Calculated properties

As$_{2}$CuPdSr$_{2}$ (space group P-6m2, #187), (11-20) surface, 4.2 Å thick / HSEsol (remark: doubtful) / density of states within about 0.2 eV of the Fermi level 0.476 states/eV per atom
CdO, film with its surfaces parallel to the (110) planes, thickness of about 11 Å, with substitution of the outermost Cd by Hg / LDA / density of states within about 0.2 eV of the Fermi level 0.177 states/eV per atom
Cu$_{2}$LaSi$_{2}$Y, film with its surfaces parallel to the (11-20) planes, thickness: approx. 8 Å, indexing: ordered cell, substitution: Ag for outermost Cu / optB88-vdW / density of states within about 0.2 eV of the Fermi level 0.402 states/eV per atom
V3Cr5 (space group P4/mmm) / LDA / density of states within about 0.2 eV of the Fermi level 0.613 states/eV per atom
AlGa$_{2}$Ni$_{3}$ (space group P-3m1, #164) / BLYP / density of states within about 0.2 eV of the Fermi level 0.415 states/eV per atom
CuSn$_{2}$ (space group Pnma, #62), (001) surface, 17.6 Å thick / SG4 / density of states within about 0.2 eV of the Fermi level 0.405 states/eV per atom
Sr$_{4}$Zn (space group I4/m, #87) / r²SCAN / density of states within about 0.2 eV of the Fermi level 1.130 states/eV per atom
Au$_{3}$Pd$_{4}$Sn$_{2}$ (space group C2/m, #12), (100) surface, 8.4 Å thick / GGA-PBEsol / density of states within about 0.2 eV of the Fermi level 0.442 states/eV per atom
AuIn$_{2}$Pd (space group P4/mmm, #123) / HSE12 / density of states within about 0.2 eV of the Fermi level 0.203 states/eV per atom / mean Fermi velocity 12.94 10⁵ m/s
Hf$_{4}$Rh$_{3}$Ru (space group I4/mmm, #139), (100) surface, 9.0 Å thick / LDA / density of states within about 0.2 eV of the Fermi level 0.591 states/eV per atom
Au3In2Sn (space group P21/m), (010) surface, 5.8 Å film / HSE03 / density of states within about 0.2 eV of the Fermi level 0.329 states/eV per atom
CoGaZr$_{2}$ (space group P2$_{1}$/m, #11), (010) surface, 11.3 Å thick / GGA-PBEsol / density of states within about 0.2 eV of the Fermi level 0.935 states/eV per atom
MoSi$_{2}$Ta$_{3}$ (space group Fmm2, #42), (110) surface, 8.7 Å thick / HSE12s+SOC / density of states within about 0.2 eV of the Fermi level 0.382 states/eV per atom
4Hb-S$_{2}$Ta (space group P6$_{3}$/mmc, #194), two-dimensional (2D) nanosheet, layer number N = 1 / r2SCAN+D3(BJ) / density of states within about 0.2 eV of the Fermi level 0.511 states/eV per atom
CaZn2Bi2 (space group P-3m1) / vdW-DF3-opt1 / density of states within about 0.2 eV of the Fermi level 0.078 states/eV per atom
Au$_{2}$InSn (space group R3m, #160) / LDA / density of states within about 0.2 eV of the Fermi level 0.369 states/eV per atom / mean Fermi velocity 10.50 10⁵ m/s
Ag$_{4}$Au, film with its surfaces parallel to the (10-11) planes, around 10 Å thick, {733} surface in the parent cubic setting / WC / density of states within about 0.2 eV of the Fermi level 0.248 states/eV per atom
Al$_{2}$MgPt$_{5}$ (space group I4/mmm, #139) / r²SCAN / density of states within about 0.2 eV of the Fermi level 0.292 states/eV per atom
Pt$_{2}$Sc$_{3}$, film with its surfaces parallel to the (10-10) planes, slab thickness of about 12 Å / HSE / density of states within about 0.2 eV of the Fermi level 0.515 states/eV per atom
Ag$_{6}$Au$_{2}$Sb (space group Immm, #71), (010) surface, 13.0 Å thick / HISS / density of states within about 0.2 eV of the Fermi level 0.271 states/eV per atom
Nb6Mo5Ru (space group Immm), (001) surface, 20.3 Å film / rev-vdW-DF2 / density of states within about 0.2 eV of the Fermi level 0.722 states/eV per atom
Cu$_{4}$Pd$_{5}$W (space group P4/mmm, #123) / HSE / density of states within about 0.2 eV of the Fermi level 0.363 states/eV per atom
Al$_{2}$Ni$_{2}$Sc (space group P4/nmm, #129), (100) surface, 3.8 Å thick / HSE / density of states within about 0.2 eV of the Fermi level 0.490 states/eV per atom
Hf$_{4}$RuZn$_{3}$ (space group P4/mmm, #123), (110) surface, 9.2 Å thick / GGA-PBEsol / density of states within about 0.2 eV of the Fermi level 0.752 states/eV per atom